Q: What does r2SCAN+rVV10 give for the (001) surface of KAlSi [P4/nmm]?
A: The surface energy is 0.18 J m-2.

Task: estimate the DFT (r2SCAN) result for the (11-28) surface of MgTaAs2 [P63/mmc].
Answer: surface energy 1.04 J m-2